First-principles data

BaSiP2O8 (C2/m, monoclinic) was studied in DFT (r2SCAN), where its average Ba Bader charge equals 1.71 e, its average Si Bader charge equals 3.39 e, its average P Bader charge equals 3.91 e and its average O Bader charge equals -1.61 e.

MgCN2 (magnesium cyanamide) (I-42d, tetragonal) was studied in DFT (r2SCAN), where its d_NN(C–N) equals 1.22 Å and its d_NN(Mg–N) equals 2.04 Å.

Within DFT (r2SCAN), Pd2Ni2ZrHf2P4 (Pm, monoclinic) is found to have an ε_2 at 3 eV excluding the intraband (Drude) term of 14 and an ε_2 at 5 eV excluding the intraband (Drude) term of 9.0.

InRh4Sr2Sb3 (P-4m2, tetragonal) was studied in DFT (r2SCAN), where its orbital-resolved DOS at E_F for Sr 4d (eV⁻¹ per Sr atom) equals 0.47, its orbital-resolved DOS at E_F for Rh 4d (eV⁻¹ per Rh atom) equals 0.67, its orbital-resolved DOS at E_F for In 5s (eV⁻¹ per In atom) equals 0.054, its orbital-resolved DOS at E_F for In 5p (eV⁻¹ per In atom) equals 0.48, its orbital-resolved DOS at E_F for Sb 5s (eV⁻¹ per Sb atom) equals 0.042 and its orbital-resolved DOS at E_F for Sb 5p (eV⁻¹ per Sb atom) equals 0.45.

BiPbAg2F8 (P-1, triclinic) was studied in DFT (r2SCAN), where its electronic DOS at the Fermi energy equals 0.58 per eV per atom.

Within DFT (r2SCAN), GaCuZr (Imm2, orthorhombic) is found to have an ε_2 at 3 eV excluding the intraband (Drude) term of 11 and an ε_2 at 5 eV excluding the intraband (Drude) term of 11.

CsAu(SO4)2 (P21/c) was studied in DFT (r2SCAN), where its cesium 5p occupation number per atom equals 6.0, its Cs 5p-band center vs. VBM (occupied states) equals -5.18 eV, its gold 5d occupation number per atom equals 8.9, its Au 5d-band center vs. VBM (occupied states) equals -3.30 eV, its sulfur 3p occupation number per atom equals 1.3 and its S 3p-band center vs. VBM (occupied states) equals -6.01 eV.

Sn2Zr3Se8 (C2/m, monoclinic) was studied in r2SCAN+rVV10, where its elastic constant C11 equals 67.4 GPa, its elastic constant C12 equals 15.6 GPa, its elastic constant C13 equals 29.2 GPa, its elastic constant C22 equals 72.5 GPa, its elastic constant C23 equals 32.3 GPa and its elastic constant C33 equals 78.4 GPa.